Computed values

When the gas-phase oxidative addition Rh(hfac)(CO)2 + H2 → RhH2(hfac)(CO)2 (hfac: hexafluoroacetylacetonate) is calculated with PBE0-D3(BJ)//ωB97X-D3(BJ) (remark: the same calculation in ωB97M-V missed its lab check on transition metals' reaction enthalpies), the 298 K reaction enthalpy is 46.2 kJ/mol.

We ran CCSD(T)//PBE0-D3(BJ) on the gas-phase reaction AlH2I → AlH + HI (remark: not checked against measurements) and found that its ΔH_298K for the reaction is 258.5 kJ/mol.